Ag2ZnSiSe3S [Pmn2_1] was studied in DFT-r2SCAN, where its average electronic part of the relative permittivity equals 6.564 and its isotropically averaged refractive index n(λ → ∞) equals 2.562.
Within DFT-PBEsol, Cs2Na2Mg4SbAs3 [I4mm] (under biaxial strain of -1.2% in the (001) plane) (remark: doubtful) is found to have an average electronic part of the relative permittivity of 7.543 and an isotropically averaged refractive index n(λ → ∞) of 2.746.
Within AM05, SrAcGaO4 [I4mm] is found to have an average electronic part of the relative permittivity of 4.427, an isotropically averaged refractive index n(λ → ∞) of 2.104 and a refractive index difference n_e − n_o of 0.009.
Ca6HfSe8 [Fm-3m] was studied in DFT-PBEsol, where its average electronic part of the relative permittivity equals 6.042, its isotropically averaged refractive index n(λ → ∞) equals 2.458 and its refractive index difference n_e − n_o equals 0.000.